Task: estimate the r²SCAN+rVV10 result for Ga4Sb3As (space group I-42m).
Answer: rms displacement along one axis at 298 K (Ga) 0.103 Å, rms displacement along one axis at 298 K (Sb) 0.095 Å and rms displacement along one axis at 298 K (As) 0.093 Å

Q: What does r2SCAN meta-GGA give for ZnS (space group P3m1) (remark: signs depend on the cell's orientation)?
A: The ions' part of the Pockels coefficient (r33) is -0.51 pm/V, the ions' part of the Pockels coefficient (r22) is 0.28 pm/V, the ions' part of the Pockels coefficient (r13) is 0.27 pm/V and the ions' part of the Pockels coefficient (r51) is 0.27 pm/V.